Computed values

At the r2SCAN with a full core hole level, an O atom (neighbours Zn at 1.99 Å (which has 4 O), In at 2.10 Å (5 O), In at 2.20 Å (5 O), In at 2.38 Å (5 O); 3.97 Å from the defect) at an O vacancy (charge +2; the missing O was bonded to 4 In; nearest metals In at 2.2 Å, In at 2.2 Å, In at 2.4 Å, In at 2.4 Å and In at 3.0 Å) in non-crystalline In-Zn oxide of metal composition In:Zn = 5:1 (broadened by 1 eV, energy scale aligned to the experimental peak of ZnO) (remark: not checked against measurements; a learned potential made the glass) shows a maximum cross-section σ_max of the 1st of 2 O K-edge absorption peaks of 1.07 Mb and a σ_abs at O K-edge peak 2 of 2 of 0.76 Mb.

At the r2SCAN with a full core hole level, an O atom (neighbours Ga at 1.90 Å (which has 4 O), Zn at 2.20 Å (4 O), In at 2.24 Å (6 O), In at 2.25 Å (5 O)) in amorphous 1:1:2 indium-gallium-zinc oxide (quenched structure 7, no defects, broadening of 1 eV, energy axis shifted so the ZnO peak matches experiment) (remark: not checked against measurements; a learned potential made the glass) shows a maximum cross-section σ_max of the 1st of 2 O K-edge absorption peaks of 1.49 Mb and a σ_abs at O K-edge peak 2 of 2 of 0.51 Mb.

According to LAK with a full core hole on r2SCAN geometries, an O atom (of a hydroxyl; neighbours Ga at 1.93 Å (which has 5 O), Ga at 1.93 Å (4 O); H at 0.970 Å; 0.97 Å from the defect) at interstitial H (charge +1; as a hydroxyl; nearest metals Ga at 2.5 Å, Ga at 2.5 Å, Zn at 2.9 Å, In at 3.0 Å and In at 4.0 Å) in amorphous 1:2:1 indium-gallium-zinc oxide (broadened by 1 eV, energy scale aligned to the experimental peak of ZnO) (remark: not checked against measurements; a learned potential made the glass; includes a lasting rearrangement of the glass) has a maximum cross-section σ_max of the 1st of 2 O K-edge absorption peaks of 1.34 Mb and a σ_abs at O K-edge peak 2 of 2 of 1.33 Mb.

At the LAK with a full core hole on r2SCAN geometries level, an O atom (of a hydroxyl; neighbours Zn at 2.00 Å (which has 4 O), Zn at 2.05 Å (4 O), Zn at 2.34 Å (5 O); H at 0.981 Å; 0.98 Å from the defect) at interstitial H (charge +1; as a hydroxyl; nearest metals Zn at 2.3 Å, Zn at 2.4 Å, Ga at 2.6 Å, Zn at 2.7 Å and Zn at 3.1 Å) in non-crystalline Ga-Zn oxide of metal composition Ga:Zn = 1:2 (broadened by 1 eV, energy scale aligned to the experimental peak of ZnO) (remark: not checked against measurements; a learned potential made the glass; includes a lasting rearrangement of the glass) shows a maximum cross-section σ_max of the 1st of 3 O K-edge absorption peaks of 1.38 Mb, a σ_abs at O K-edge peak 2 of 3 of 1.29 Mb and an O K-edge XANES intensity at the top of peak 3 of 3 (as a cross section) of 0.38 Mb.

At the r2SCAN with half a core hole level, an O atom (neighbours In at 2.10 Å (which has 5 O), In at 2.11 Å (3 O), In at 2.29 Å (6 O); 2.41 Å from the defect) at an O vacancy (charge 0; the missing O was bonded to 4 In; nearest metals In at 1.7 Å, In at 2.4 Å, In at 2.5 Å, In at 2.8 Å and Zn at 3.7 Å) in non-crystalline In-Zn oxide of metal composition In:Zn = 2:1 (broadened by 1 eV, energy scale aligned to the experimental peak of ZnO) (remark: not checked against measurements; a learned potential made the glass; includes a lasting rearrangement of the glass) shows a maximum cross-section σ_max of the 1st of 4 O K-edge absorption peaks of 0.42 Mb, a σ_abs at O K-edge peak 2 of 4 of 0.83 Mb, an O K-edge XANES intensity at the top of peak 3 of 4 (as a cross section) of 0.86 Mb and a cross section at the 4th of 4 maxima in the O K-edge XANES of 0.43 Mb.

According to LAK with a full core hole on r2SCAN geometries, an O atom (neighbours Ga at 1.92 Å (which has 5 O), In at 2.08 Å (5 O), In at 2.10 Å (5 O)) in amorphous In-Ga oxide (In:Ga = 1:1) (defect-free, quenched sample 6, 1 eV broadening, energy scale calibrated to ZnO's measured peak) (remark: not checked against measurements; a learned potential made the glass) has a maximum cross-section σ_max of the 1st of 3 O K-edge absorption peaks of 0.85 Mb, a σ_abs at O K-edge peak 2 of 3 of 0.94 Mb and an O K-edge XANES intensity at the top of peak 3 of 3 (as a cross section) of 0.46 Mb.

At the r2SCAN with half a core hole level, an O atom (neighbours Ga at 1.80 Å (which has 4 O), Ga at 2.03 Å (3 O), In at 2.11 Å (5 O); 3.17 Å from the defect) at an O vacancy (charge 0; the missing O was bonded to 1 In and 3 Ga; nearest metals Ga at 1.5 Å, Ga at 2.0 Å, Ga at 2.4 Å, In at 2.5 Å and Ga at 3.2 Å) in amorphous In-Ga-Zn oxide (In:Ga:Zn = 1:4:1) (1 eV broadening, energy scale calibrated to ZnO's measured peak) (remark: not checked against measurements; a learned potential made the glass) shows a maximum cross-section σ_max of the 1st of 3 O K-edge absorption peaks of 0.76 Mb, a σ_abs at O K-edge peak 2 of 3 of 1.13 Mb and an O K-edge XANES intensity at the top of peak 3 of 3 (as a cross section) of 0.46 Mb.

According to r2SCAN with a full core hole, an O atom (neighbours Ga at 1.91 Å (which has 5 O), In at 2.07 Å (5 O), In at 2.15 Å (6 O)) in amorphous 3:1:1 indium-gallium-zinc oxide (quenched structure 5, no defects, broadening of 1 eV, energy axis shifted so the ZnO peak matches experiment) (remark: not checked against measurements; a learned potential made the glass) has a maximum cross-section σ_max of the 1st of 5 O K-edge absorption peaks of 0.83 Mb, a σ_abs at O K-edge peak 2 of 5 of 0.76 Mb, an O K-edge XANES intensity at the top of peak 3 of 5 (as a cross section) of 0.82 Mb, a cross section at the 4th of 5 maxima in the O K-edge XANES of 0.64 Mb and a cross section at the 5th of 5 maxima in the O K-edge XANES of 0.44 Mb.